First-principles data

BiGe2SbS5, atomically thin sheet, biaxial in-plane strain ε = +0.75% | PW91 (remark: doubtful) | electron affinity χ: 4.92 eV
H4MgCdO4, atomically thin sheet, biaxial in-plane strain ε = +4% | GGA-PBE | electron affinity χ: 1.59 eV
WMoSe4, atomically thin sheet, biaxial in-plane strain ε = +2% | r²SCAN | electron affinity χ: 4.19 eV
Zr2Se3S3, sheet, +1% biaxial strain in its plane | LDA (remark: doubtful) | electron affinity χ: 4.95 eV
WTe2, atomically thin sheet | PBE0@PBE | electron affinity χ: 3.07 eV
TiBr2, atomically thin sheet, uniaxial Δa/a0 = -1.2%, with a the shortest lattice vector | HSE06 | electron affinity χ: 4.02 eV
PbZrBr6, atomically thin sheet | rSCAN | electron affinity χ: 4.30 eV
InS, sheet | LDA | electron affinity χ: 4.64 eV